Computed values

a learned potential, harmonic, on a structure that the potential relaxed and DFT didn't predicts that Ti3GeN2 in P6_3/mmc (element: Ge, at: M) has a wavenumber of the lowest-lying q = 0 optical phonon computed with an ML potential (negative for an unstable mode) of 86 cm⁻¹, a ML-potential frequency of the top Gamma-point phonon excluding the LO shift of 567 cm⁻¹, a lowest cell-doubling zone-boundary phonon frequency (MLIP, imaginary modes shown as negative) of 47 cm⁻¹, a wavenumber of the largest imaginary mode from a machine-learned force field (written as negative, 0 if absent) of 0 cm⁻¹, an upper limit of the phonon spectrum predicted by an ML potential of 591 cm⁻¹ and a MLIP-predicted mean phonon wavenumber of 344 cm⁻¹. a learned potential, harmonic, on a structure that the potential relaxed and DFT didn't predicts that the Sr-Mg-Zn compound SrMg2Zn3 in Cmmm has a wavenumber of the lowest-lying q = 0 optical phonon computed with an ML potential (negative for an unstable mode) of 56 cm⁻¹, a ML-potential frequency of the top Gamma-point phonon excluding the LO shift of 272 cm⁻¹, a lowest cell-doubling zone-boundary phonon frequency (MLIP, imaginary modes shown as negative) of 47 cm⁻¹, a wavenumber of the largest imaginary mode from a machine-learned force field (written as negative, 0 if absent) of 0 cm⁻¹, an upper limit of the phonon spectrum predicted by an ML potential of 285 cm⁻¹ and a MLIP-predicted mean phonon wavenumber of 134 cm⁻¹. a learned potential, harmonic, on a structure that the potential relaxed and DFT didn't predicts that Y2CuGe3 (yttrium copper germanide) in P6/mmm has a wavenumber of the lowest-lying q = 0 optical phonon computed with an ML potential (negative for an unstable mode) of 26 cm⁻¹, a ML-potential frequency of the top Gamma-point phonon excluding the LO shift of 296 cm⁻¹, a lowest cell-doubling zone-boundary phonon frequency (MLIP, imaginary modes shown as negative) of 16 cm⁻¹, a wavenumber of the largest imaginary mode from a machine-learned force field (written as negative, 0 if absent) of 0 cm⁻¹, an upper limit of the phonon spectrum predicted by an ML potential of 300 cm⁻¹ and a MLIP-predicted mean phonon wavenumber of 158 cm⁻¹. a learned potential, harmonic, on a structure that the potential relaxed and DFT didn't gives Mg3ZnO4 (magnesium zinc oxide) in Cm a wavenumber of the lowest-lying q = 0 optical phonon computed with an ML potential (negative for an unstable mode) of 145 cm⁻¹, a ML-potential frequency of the top Gamma-point phonon excluding the LO shift of 572 cm⁻¹, a lowest cell-doubling zone-boundary phonon frequency (MLIP, imaginary modes shown as negative) of 97 cm⁻¹, a wavenumber of the largest imaginary mode from a machine-learned force field (written as negative, 0 if absent) of 0 cm⁻¹, an upper limit of the phonon spectrum predicted by an ML potential of 741 cm⁻¹ and a MLIP-predicted mean phonon wavenumber of 393 cm⁻¹. a learned potential, harmonic, on a structure that the potential relaxed and DFT didn't predicts that GeSb2O5 in Cmc2_1 has a wavenumber of the lowest-lying q = 0 optical phonon computed with an ML potential (negative for an unstable mode) of 47 cm⁻¹, a ML-potential frequency of the top Gamma-point phonon excluding the LO shift of 941 cm⁻¹, a lowest cell-doubling zone-boundary phonon frequency (MLIP, imaginary modes shown as negative) of 27 cm⁻¹, a wavenumber of the largest imaginary mode from a machine-learned force field (written as negative, 0 if absent) of 0 cm⁻¹, an upper limit of the phonon spectrum predicted by an ML potential of 954 cm⁻¹ and a MLIP-predicted mean phonon wavenumber of 353 cm⁻¹. a learned potential, harmonic, on a structure that the potential relaxed and DFT didn't gives Sr3Be2O5 (strontium beryllium oxide) in P2_1/c a wavenumber of the lowest-lying q = 0 optical phonon computed with an ML potential (negative for an unstable mode) of -11 cm⁻¹, a ML-potential frequency of the top Gamma-point phonon excluding the LO shift of 1035 cm⁻¹, a lowest cell-doubling zone-boundary phonon frequency (MLIP, imaginary modes shown as negative) of 30 cm⁻¹ and an upper limit of the phonon spectrum predicted by an ML potential of 1094 cm⁻¹. a learned potential, harmonic, on a structure that the potential relaxed and DFT didn't predicts that BaSr2Sc2O5I2 in I4/mmm has a wavenumber of the lowest-lying q = 0 optical phonon computed with an ML potential (negative for an unstable mode) of 49 cm⁻¹, a ML-potential frequency of the top Gamma-point phonon excluding the LO shift of 718 cm⁻¹, a lowest cell-doubling zone-boundary phonon frequency (MLIP, imaginary modes shown as negative) of 16 cm⁻¹, a wavenumber of the largest imaginary mode from a machine-learned force field (written as negative, 0 if absent) of 0 cm⁻¹, an upper limit of the phonon spectrum predicted by an ML potential of 773 cm⁻¹ and a MLIP-predicted mean phonon wavenumber of 251 cm⁻¹. a learned potential, harmonic, on a structure that the potential relaxed and DFT didn't gives CoIn2Si2 (cobalt indium silicide) in C2/m a wavenumber of the lowest-lying q = 0 optical phonon computed with an ML potential (negative for an unstable mode) of 55 cm⁻¹, a ML-potential frequency of the top Gamma-point phonon excluding the LO shift of 377 cm⁻¹, a lowest cell-doubling zone-boundary phonon frequency (MLIP, imaginary modes shown as negative) of -46 cm⁻¹, a wavenumber of the largest imaginary mode from a machine-learned force field (written as negative, 0 if absent) of -46 cm⁻¹ and an upper limit of the phonon spectrum predicted by an ML potential of 382 cm⁻¹. a learned potential, harmonic, on a structure that the potential relaxed and DFT didn't predicts that LaCO in C2/m has a wavenumber of the lowest-lying q = 0 optical phonon computed with an ML potential (negative for an unstable mode) of 92 cm⁻¹, a ML-potential frequency of the top Gamma-point phonon excluding the LO shift of 1893 cm⁻¹, a lowest cell-doubling zone-boundary phonon frequency (MLIP, imaginary modes shown as negative) of 16 cm⁻¹, a wavenumber of the largest imaginary mode from a machine-learned force field (written as negative, 0 if absent) of 0 cm⁻¹, an upper limit of the phonon spectrum predicted by an ML potential of 1895 cm⁻¹ and a MLIP-predicted mean phonon wavenumber of 348 cm⁻¹. a learned potential, harmonic, on a structure that the potential relaxed and DFT didn't predicts that ZnSnF4 (zinc tin fluoride) in Cmc2_1 has a wavenumber of the lowest-lying q = 0 optical phonon computed with an ML potential (negative for an unstable mode) of 50 cm⁻¹, a ML-potential frequency of the top Gamma-point phonon excluding the LO shift of 559 cm⁻¹, a lowest cell-doubling zone-boundary phonon frequency (MLIP, imaginary modes shown as negative) of 39 cm⁻¹, a wavenumber of the largest imaginary mode from a machine-learned force field (written as negative, 0 if absent) of 0 cm⁻¹, an upper limit of the phonon spectrum predicted by an ML potential of 572 cm⁻¹ and a MLIP-predicted mean phonon wavenumber of 226 cm⁻¹. a learned potential, harmonic, on a structure that the potential relaxed and DFT didn't gives Zr2SnC MAX phase (element: C) a wavenumber of the lowest-lying q = 0 optical phonon computed with an ML potential (negative for an unstable mode) of 71 cm⁻¹, a ML-potential frequency of the top Gamma-point phonon excluding the LO shift of 582 cm⁻¹, a lowest cell-doubling zone-boundary phonon frequency (MLIP, imaginary modes shown as negative) of 42 cm⁻¹, a wavenumber of the largest imaginary mode from a machine-learned force field (written as negative, 0 if absent) of 0 cm⁻¹, an upper limit of the phonon spectrum predicted by an ML potential of 586 cm⁻¹ and a MLIP-predicted mean phonon wavenumber of 266 cm⁻¹. a learned potential, harmonic, on a structure that the potential relaxed and DFT didn't predicts that Mn3SiC in Cmcm has a wavenumber of the lowest-lying q = 0 optical phonon computed with an ML potential (negative for an unstable mode) of 135 cm⁻¹, a ML-potential frequency of the top Gamma-point phonon excluding the LO shift of 652 cm⁻¹, a lowest cell-doubling zone-boundary phonon frequency (MLIP, imaginary modes shown as negative) of 76 cm⁻¹, a wavenumber of the largest imaginary mode from a machine-learned force field (written as negative, 0 if absent) of 0 cm⁻¹, an upper limit of the phonon spectrum predicted by an ML potential of 654 cm⁻¹ and a MLIP-predicted mean phonon wavenumber of 311 cm⁻¹. a learned potential, harmonic, on a structure that the potential relaxed and DFT didn't predicts that Pd3B (palladium boride) in Pnma has a wavenumber of the lowest-lying q = 0 optical phonon computed with an ML potential (negative for an unstable mode) of 70 cm⁻¹, a ML-potential frequency of the top Gamma-point phonon excluding the LO shift of 550 cm⁻¹, a lowest cell-doubling zone-boundary phonon frequency (MLIP, imaginary modes shown as negative) of 44 cm⁻¹, a wavenumber of the largest imaginary mode from a machine-learned force field (written as negative, 0 if absent) of 0 cm⁻¹, an upper limit of the phonon spectrum predicted by an ML potential of 550 cm⁻¹ and a MLIP-predicted mean phonon wavenumber of 217 cm⁻¹. a learned potential, harmonic, on a structure that the potential relaxed and DFT didn't predicts that La2PtGe (lanthanum platinum germanide) in Amm2 has a wavenumber of the lowest-lying q = 0 optical phonon computed with an ML potential (negative for an unstable mode) of 72 cm⁻¹, a ML-potential frequency of the top Gamma-point phonon excluding the LO shift of 160 cm⁻¹, a lowest cell-doubling zone-boundary phonon frequency (MLIP, imaginary modes shown as negative) of 45 cm⁻¹, a wavenumber of the largest imaginary mode from a machine-learned force field (written as negative, 0 if absent) of 0 cm⁻¹, an upper limit of the phonon spectrum predicted by an ML potential of 176 cm⁻¹ and a MLIP-predicted mean phonon wavenumber of 104 cm⁻¹. a learned potential, harmonic, on a structure that the potential relaxed and DFT didn't gives Lu2SiI2 in R-3m a wavenumber of the lowest-lying q = 0 optical phonon computed with an ML potential (negative for an unstable mode) of 58 cm⁻¹, a ML-potential frequency of the top Gamma-point phonon excluding the LO shift of 319 cm⁻¹, a lowest cell-doubling zone-boundary phonon frequency (MLIP, imaginary modes shown as negative) of 11 cm⁻¹, a wavenumber of the largest imaginary mode from a machine-learned force field (written as negative, 0 if absent) of 0 cm⁻¹, an upper limit of the phonon spectrum predicted by an ML potential of 334 cm⁻¹ and a MLIP-predicted mean phonon wavenumber of 131 cm⁻¹. a learned potential, harmonic, on a structure that the potential relaxed and DFT didn't gives ZnN2H4Te in P2_1 (element: N) a wavenumber of the lowest-lying q = 0 optical phonon computed with an ML potential (negative for an unstable mode) of 42 cm⁻¹, a ML-potential frequency of the top Gamma-point phonon excluding the LO shift of 3468 cm⁻¹, a lowest cell-doubling zone-boundary phonon frequency (MLIP, imaginary modes shown as negative) of 1 cm⁻¹ and an upper limit of the phonon spectrum predicted by an ML potential of 3472 cm⁻¹.